Calculated properties

| Compound | Case | Method | Remark | High-temperature end of the ALD window for a scan from 50 to 400 °C [°C] |
|---|---|---|---|---|
| thermal ALD of Cu on Cu(111) from Cu(P(CH3)3)Cp, then O2, then H2 | doses: 10 Pa for 2 s then 100 Pa for 10 s then 100 Pa for 10 s, with 5 s purges | a mean-field microkinetic model on rev-vdW-DF2 (worse than guessing on published processes) | this model missed its lab check; the precursor already loosens a ligand as it lands; the model has no sink for the precursor's carbon, so any that stays limits growth; no sign that the precursor is stable; saturation is unsure, as dense layers rebuild the surface; the precursor may go on decomposing, so the real window may end far lower; the film may be impure | 400 |